polar dissociation of an isolated Mo(CO)2(NO) molecule to Mo(CO)2⁺ and NO⁻ by electron impact by r2SCAN-D4//ωB97X-D3(BJ) (remark: not checked against measurements) → Eth (thermochemical, 0 K) 10.20 eV
gas-phase ion-pair formation e⁻ + Ir(C5Me5)(CO)2 → Ir(C5Me5)(CO)⁻ + CO⁺ + e⁻ by B2GP-PLYP-D3(BJ)//ωB97X-D3(BJ) (remark: not checked against measurements) → Eth (thermochemical, 0 K) 15.66 eV
SbO2⁻ formation by electron attachment to gas-phase SbO2Br with loss of a neutral bromine atom by B2GP-PLYP-D3(BJ)//ωB97X-D3(BJ) (remark: not checked against measurements) → Eth (thermochemical, 0 K) -1.49 eV
the gas-phase dissociative electron attachment e⁻ + SiH2(OSiH3) → SiH2 + SiH3O⁻ by PBE0-D3(BJ)//ωB97X-D3(BJ) (remark: not checked against measurements) → Eth (thermochemical, 0 K) 1.45 eV